{"compound": "fcc Cu Σ9 (114)[1-10] symmetrical tilt grain boundary with Ni impurity", "system": "most stable site, solute coverage of 1 atom per 1.08 nm²", "method": "DFT (r2SCAN)", "closest Ni-Cu separation at the solute atom [Å]": 2.44, "Bader charge on the Ni solute atom [e]": -0.08, "atomic volume of the Ni solute (Voronoi) [Å3]": 11.2}